Computed values

## hexagonal silicon carbide (P63mc), (6,2) 2SSF on (0001), 4H polytype, Zhdanov notation read towards the Si face, 3% tensile strain normal to the plane, work against the constant normal stress included
LDA on r2SCAN geometries results
electron potential-energy step across the fault, towards the cation face: -0.181 eV

## hexagonal indium(III) nitride (P63mc), I_1 stacking fault on (0001)
LDA on r2SCAN geometries results
electron potential-energy step across the fault, towards the cation face: -0.087 eV

## cubic gallium(III) arsenide (F-43m), (111) intrinsic stacking fault, ε_xx = ε_yy = −2%, with x and y in the plane
HSE06 on r2SCAN geometries results
electron potential-energy step across the fault, towards the cation face: -0.006 eV

## cubic zinc(II) selenide (F-43m), three-layer twin on (111), upper and lower faces combined
HSE06 on r2SCAN geometries results
electron potential-energy step across the fault, towards the cation face: 0.017 eV

## cubic aluminum nitride (F-43m), three-layer twin on (111), upper and lower faces combined
LDA on r2SCAN geometries results
electron potential-energy step across the fault, towards the cation face: 0.485 eV

## cubic indium(III) arsenide (F-43m), (111) coherent twin boundary, twinned by rotation, polarity preserved
PBEsol on r2SCAN geometries results
electron potential-energy step across the fault, towards the cation face: 0.010 eV

## BeSe (F-43m), twin lamella three spacings thick on (111), both faces together
HSE06 on r2SCAN geometries results
electron potential-energy step across the fault, towards the cation face: -0.009 eV

## cubic gallium antimonide (F-43m), (111) intrinsic stacking fault, 2% in-plane biaxial tension (strain)
HSE06 on r2SCAN geometries results
remark: the cell has little or no gap
electron potential-energy step across the fault, towards the cation face: -0.009 eV

## cubic zinc sulphide (F-43m), four-layer hexagonal inclusion on (111), upper and lower faces combined
LDA on r2SCAN geometries results
electron potential-energy step across the fault, towards the cation face: 0.014 eV

## InSb (F-43m), extrinsic stacking fault on (111)
PBEsol on r2SCAN geometries results
electron potential-energy step across the fault, towards the cation face: -0.003 eV

## cubic aluminum antimonide (F-43m), (111) intrinsic stacking fault, ε_zz = +3% (z ∥ plane normal), enthalpy at the corresponding fixed σ_zz
LDA on r2SCAN geometries results
electron potential-energy step across the fault, towards the cation face: 0.003 eV

## cubic gallium(III) nitride (F-43m), (111) intrinsic stacking fault
HSE06 on r2SCAN geometries results
electron potential-energy step across the fault, towards the cation face: 0.191 eV

## hexagonal beryllia (P63mc), I3 (T2) fault on the (0001) plane
HSE06 on r2SCAN geometries results
electron potential-energy step across the fault, towards the cation face: -0.262 eV